{"formula": "Cu(111) (clean surface)", "case": "reaction PhCOOH → C7H5O2* + H* (by C-H scission; PhCOOH = benzoic acid), 0.88 nm² supercell", "xc": "r2SCAN+rVV10", "C-H distance at the transition state (a bond that the reaction breaks) [Å]": 1.70, "lower bound on the transition state's imaginary frequency [cm-1]": 1020}
{"formula": "Mo(110) (clean surface)", "case": "reaction phenol → C6H5O* + H* (by C-H scission), 1.12 nm² supercell", "xc": "r2SCAN+rVV10", "C-H distance at the transition state (a bond that the reaction breaks) [Å]": 1.66, "lower bound on the transition state's imaginary frequency [cm-1]": 1141}